Calculated properties

Calculations on the recoil ejection of HfCl from the surface of m-HfO2(-111) (bare, then O exchanged for 2 Cl, 0.8/nm²) (kick along the outward normal to the group HfCl as a whole with ligands that it shared with its neighbours, which has 5 Hf-O, 1 Hf-Cl and 1 Cl-Hf bonds to the surface and whose Hf lies 1.77 Å below the highest atom, 1.31 nm² cell at 0 K, one trajectory after a recoil of 19.6 eV, the departing fragment being the kicked atoms with any ligands that hung on them, less any that have broken away) with r²SCAN molecular dynamics (remark: may be off, as the trajectory didn't conserve energy well) yield a decelerating force on the departing fragment at 13.9 fs of 5.79 eV/Å, a decelerating force on the departing fragment at 25.55 fs of 6.95 eV/Å, a decelerating force on the departing fragment at 41.04 fs of 6.54 eV/Å, a decelerating force on the departing fragment at 57.25 fs of 6.42 eV/Å, a decelerating force on the departing fragment at 77.99 fs of 7.05 eV/Å and a decelerating force on the departing fragment at 108.08 fs of -7.42 eV/Å. Calculations on the recoil ejection of AlF from the surface of initially bare α-Al2O3(0001), then modified (O replaced by 2 F: 7.3 per nm²) (kick along the outward normal to the group AlF as a whole with ligands that it shared with its neighbours, which has 2 Al-O, 3 Al-F and 1 F-Al bonds to the surface and whose Al lies 1.30 Å below the highest atom, 1.37 nm² cell at 0 K, one trajectory after a recoil of 8.921 eV, the departing fragment being the kicked atoms with any ligands that hung on them, less any that have broken away) with r²SCAN molecular dynamics (remark: may be off, as the trajectory didn't conserve energy well) yield a decelerating force on the departing fragment at 8.88 fs of 5.32 eV/Å, a decelerating force on the departing fragment at 19.06 fs of 3.49 eV/Å, a decelerating force on the departing fragment at 31.86 fs of 3.12 eV/Å, a decelerating force on the departing fragment at 47.88 fs of 0.95 eV/Å, a decelerating force on the departing fragment at 64.65 fs of 0.62 eV/Å and a decelerating force on the departing fragment at 84.25 fs of 1.67 eV/Å.